formula & system & functional & remark & result \\
\hline
InGaZnO$_{4}$ quenched into the amorphous state at 3 K ps⁻¹ & O atom (bonded to 1 In, 1 Ga and 2 Zn; 3.80 Å from the defect) at an O vacancy (charge 0; the missing O was bonded to 1 In, 1 Ga and 2 Zn; nearest metals Zn at 1.4 Å, Zn at 1.7 Å, In at 2.3 Å, Ga at 2.7 Å and Ga at 3.1 Å) & HSE06 on r2SCAN geometries & such values missed their lab check; a learned potential made the glass; includes a lasting rearrangement of the glass; the sign means little, as η is near 1 & quadrupole coupling C_Q of ¹⁷O 2.08 MHz \\
amorphous In-Ga-Zn oxide (In:Ga:Zn = 10:1:1) & O atom (bonded to 4 In; 2.63 Å from the defect) at an O vacancy (charge +2; the missing O was bonded to 4 In; nearest metals In at 2.3 Å, In at 2.4 Å, In at 2.4 Å, In at 2.8 Å and In at 3.4 Å) & HSE06 on r2SCAN geometries & such values missed their lab check; a learned potential made the glass & quadrupole coupling C_Q of ¹⁷O 3.80 MHz \\
amorphous form of In$_{2}$O$_{3}$ & O atom (bonded to 3 In; 3.30 Å from the defect) at interstitial H (charge -1; as a hydroxyl; nearest metals In at 2.3 Å, In at 2.6 Å, In at 2.7 Å, In at 2.8 Å and In at 3.0 Å) & LAK on r2SCAN geometries & such values missed their lab check; a learned potential made the glass; it may ionize in a larger cell; metals trap two of the electrons, and in HSE06 such forms are almost never as stable as charge +1; includes a lasting rearrangement of the glass & quadrupole coupling C_Q of ¹⁷O 4.68 MHz \\
amorphous In-Ga-Zn oxide (In:Ga:Zn = 1:1:4) & O atom (bonded to 2 In, 1 Ga and 1 Zn; 3.92 Å from the defect) at an O vacancy holding one H (charge -1; as H on metal; the missing O was bonded to 1 Ga and 2 Zn; nearest metals Ga at 1.9 Å, Zn at 2.0 Å, Zn at 2.5 Å, Zn at 3.5 Å and Zn at 3.6 Å) & LAK on r2SCAN geometries & such values missed their lab check; a learned potential made the glass; metals trap two of the electrons, and in HSE06 such forms are almost never as stable as charge +1; includes a lasting rearrangement of the glass & quadrupole coupling C_Q of ¹⁷O 3.04 MHz \\
amorphous Ga2O3 & O atom (bonded to 3 Ga; 3.02 Å from the defect) at interstitial H (charge -1; as H on metal; nearest metals Ga at 1.6 Å, Ga at 2.0 Å, Ga at 2.7 Å, Ga at 2.8 Å and Ga at 3.2 Å) & r²SCAN & such values missed their lab check; a learned potential made the glass; usually not the lowest form at this charge & quadrupole coupling C_Q of ¹⁷O 4.26 MHz; field-gradient asymmetry η 0.62 \\
In-Ga-Zn oxide (amorphous, 1:1:2 metal atomic ratio) & O atom (of a hydroxyl; neighbours Zn at 1.97 Å (which has 4 O), In at 2.13 Å (6 O); H at 0.986 Å; 0.99 Å from the defect) at interstitial H (charge +1; as a hydroxyl; nearest metals Zn at 2.6 Å, In at 2.6 Å, In at 2.8 Å, Zn at 2.8 Å and Ga at 3.0 Å) & LAK on r2SCAN geometries & such values missed their lab check; a learned potential made the glass & quadrupole coupling C_Q of ¹⁷O 6.35 MHz; field-gradient asymmetry η 0.71 \\
amorphous In-Zn oxide (In:Zn = 5:1) & O atom (bonded to 3 In and 1 Zn at 2.08 to 2.37 Å), defect-free, quenched sample 1 & r2SCAN with semicore states & such values missed their lab check; a learned potential made the glass & quadrupole coupling C_Q of ¹⁷O 1.28 MHz \\
In-Ga-Zn oxide (amorphous, 5:1:3 metal atomic ratio) & O atom (bonded to 1 In, 1 Ga and 2 Zn; 2.66 Å from the defect) at an O vacancy holding one H (charge +1; as H on metal; the missing O was bonded to 2 In, 1 Ga and 1 Zn; nearest metals Ga at 2.0 Å, In at 2.3 Å, In at 2.5 Å, Zn at 2.5 Å and In at 3.4 Å) & HSE06 on r2SCAN geometries & such values missed their lab check; a learned potential made the glass & quadrupole coupling C_Q of ¹⁷O -2.67 MHz \\
a-InGaO (In:Ga = 1:5) & O atom (bonded to 3 Ga at 1.88 to 1.91 Å), quenched, defect-free, sample ID 2 & HSE06 on r2SCAN geometries & such values missed their lab check; a learned potential made the glass & quadrupole coupling C_Q of ¹⁷O 6.67 MHz \\
amorphous In-Ga-Zn oxide (In:Ga:Zn = 3:1:2) & O atom (bonded to 3 In at 2.04 to 2.08 Å), defect-free, quenched sample 3 & r2SCAN with semicore states & such values missed their lab check; a learned potential made the glass & quadrupole coupling C_Q of ¹⁷O 4.14 MHz \\
In-Ga-Zn oxide (amorphous, 2:3:1 metal atomic ratio) & O atom (bonded to 2 In and 1 Ga; 3.19 Å from the defect) at an O vacancy holding one H (charge -1; as H on metal; the missing O was bonded to 2 In, 1 Ga and 1 Zn; nearest metals In at 1.5 Å, In at 1.8 Å, In at 2.6 Å, In at 2.8 Å and Ga at 3.4 Å) & r²SCAN & such values missed their lab check; a learned potential made the glass; metals trap two of the electrons, and in HSE06 such forms are almost never as stable as charge +1 & quadrupole coupling C_Q of ¹⁷O 5.89 MHz; field-gradient asymmetry η 0.40 \\
a-InGaO (In:Ga = 1:1) & O atom (bonded to 1 In and 2 Ga; 2.75 Å from the defect) at interstitial H (charge -1; as H on metal; nearest metals Ga at 1.7 Å, Ga at 2.2 Å, In at 2.3 Å, In at 2.9 Å and Ga at 3.1 Å) & r²SCAN & such values missed their lab check; a learned potential made the glass; usually not the lowest form at this charge; includes a lasting rearrangement of the glass & quadrupole coupling C_Q of ¹⁷O 5.46 MHz; field-gradient asymmetry η 0.36 \\